Computed values

NaAgCo2O3 in C2/c; PBE+U; largest spin moment on one atom 2.590 μB
BaMnAs in P4/nmm, no. 129; rev-vdW-DF2; volume 26.3 Å³/atom
NbAu in P4/mmm, no. 123; DFT-LDA (remark: without LO-TO splitting); highest zone-center phonon frequency 195 cm-1
HfCuSn in P63/mmc; r2SCAN meta-GGA; density 11.04 g/cm³; mean distance to the nearest neighbour 2.720 Å; lattice constant a 4.452 Å; lattice constant c 6.323 Å; shortest distance from Sn to another atom 2.571 Å
NaCaCoH6 in F-43m, no. 216; DFT (PBEsol); Poisson's ratio (Hill average) 0.214; longitudinal speed of sound in a polycrystal 5.954 km/s; transverse speed of sound in a polycrystal 3.590 km/s; elastic Debye temperature 564.7 K
MoPtPdCu in F-43m, no. 216, in the unit cell of CoPtPdCu; PBEsol+DMFT; theoretical band gap 0.00 eV
In7GaSb8 in P-4m2, -1.6% uniaxial strain along [110]; DFT (PBEsol); energy relative to the unstrained cell 0.903 meV/atom; uniaxial stress, positive in tension -0.565 GPa
ZrSeTe in C2/m; rev-vdW-DF2; formation energy -1.13 eV/atom